{"formula": "Sr2NiTeO6", "sg": "Fm-3m", "xc": "r2SCAN", "ρ [g/cm^3]": 6.15, "energy relative to competing phases [meV/atom]": 9, "cohesive energy (E_coh) [eV per atom]": 4.88, "experiment": "Sr2NiTeO6 (monoclinic distorted perovskite, C2/m): density 6.15 g/cm³ (X-ray density, X-ray diffraction)"}
{"formula": "orthorhombic CaLa2Au3Pb3", "sg": "Imm2, no. 44", "xc": "r2SCAN", "magnetic moment per atom [Bohr magnetons per atom]": 0.0}
{"formula": "trigonal Tl2PbF6", "sg": "P-3m1, no. 164", "xc": "HSE06", "magnetic moment per atom [Bohr magnetons per atom]": 0.0}
{"formula": "rhombohedral BaHf(BO3)2", "sg": "R-3c, no. 167", "xc": "r2SCAN", "enthalpy of formation [eV per atom]": -3.2}
{"formula": "alpha-TiO", "sg": "C2/m, no. 12", "xc": "r2SCAN", "remark": "the magnetic order is undecided", "magnetic moment per atom [Bohr magnetons per atom]": 0.0}
{"formula": "L12 LaPd3", "sg": "Pm-3m, no. 221", "xc": "PBE", "magnetic moment per atom [Bohr magnetons per atom]": 0.0}
{"formula": "rhombohedral NaCrH4", "sg": "R3, no. 146", "xc": "r2SCAN", "enthalpy of formation [eV per atom]": -0.1}
{"formula": "triclinic (S4)(PF6)2", "sg": "P-1, no. 2", "xc": "r²SCAN+D4", "enthalpy of formation [eV per atom]": -2.1}